We ran HSE06 on Pd1 V5 in Cmmm (at 4.5 GPa) and found that its density of states within about 0.2 eV of the Fermi energy is 0.585 states/eV per atom.